First-principles data

When cristobalite-type GeO2 (P4_12_12) is calculated with r²SCAN, the n-type DOS effective mass is 0.45 m_e, the NC (300 K) is 7.6e+18 cm⁻³, the energy difference between the first and second conduction bands is 2.89 eV, the mh* is 3.8 m_e, the DOS effective mass m*_DOS (holes) is 3.2 m_e and the effective density of states in the valence band at 300 K is 1.4e+20 cm⁻³.
We ran r²SCAN on Ho2Ti2O5S2 (I4/mmm) and found that its n-type DOS effective mass is 2.1 m_e, its NC (300 K) is 7.7e+19 cm⁻³, its energy difference between the first and second conduction bands is 0.02 eV, its mh* is 0.78 m_e, its DOS effective mass m*_DOS (holes) is 2.5 m_e and its effective density of states in the valence band at 300 K is 9.7e+19 cm⁻³.
We ran r²SCAN on Zn2Cu3Ca4As5 (P6_3/mmc) and found that its n-type DOS effective mass is 0.43 m_e, its NC (300 K) is 7.1e+18 cm⁻³, its energy difference between the first and second conduction bands is 0.00 eV, its mh* is 0.25 m_e, its DOS effective mass m*_DOS (holes) is 0.55 m_e and its effective density of states in the valence band at 300 K is 1e+19 cm⁻³.
We ran r2SCAN+rVV10 on Sr2HfSe4 (Pbam) and found that its n-type DOS effective mass is 0.99 m_e, its NC (300 K) is 2.5e+19 cm⁻³, its energy difference between the first and second conduction bands is 0.00 eV, its mh* is 0.65 m_e, its DOS effective mass m*_DOS (holes) is 0.64 m_e and its effective density of states in the valence band at 300 K is 1.3e+19 cm⁻³.
We ran r2SCAN+rVV10 on HgNaBr3 (P-1) and found that its n-type DOS effective mass is 0.40 m_e, its NC (300 K) is 6.5e+18 cm⁻³, its energy difference between the first and second conduction bands is 0.98 eV, its mh* is 2.8 m_e, its DOS effective mass m*_DOS (holes) is 5.4 m_e and its effective density of states in the valence band at 300 K is 3.1e+20 cm⁻³.
We ran r2SCAN+rVV10 on AlInTe3 (Cc) and found that its n-type DOS effective mass is 0.47 m_e, its NC (300 K) is 8e+18 cm⁻³, its energy difference between the first and second conduction bands is 0.26 eV, its mh* is 0.92 m_e, its DOS effective mass m*_DOS (holes) is 3.8 m_e and its effective density of states in the valence band at 300 K is 1.8e+20 cm⁻³.
We ran r2SCAN+rVV10 on NiBr2F8 (P-1) and found that its n-type DOS effective mass is 7.3 m_e, its NC (300 K) is 5e+20 cm⁻³, its energy offset of the next same-spin conduction band is 0.01 eV, its DOS effective mass m*_DOS (holes) is 20 m_e, its effective density of states in the valence band at 300 K is 2.2e+21 cm⁻³ and its ΔE to next VB (same spin) is 0.09 eV.
When Sr2NO6H3 (P-62m) is calculated with r²SCAN, the n-type DOS effective mass is 2.8 m_e, the NC (300 K) is 1.1e+20 cm⁻³, the energy difference between the first and second conduction bands is 4.32 eV, the mh* is 5.7 m_e, the DOS effective mass m*_DOS (holes) is 12 m_e and the effective density of states in the valence band at 300 K is 1.1e+21 cm⁻³.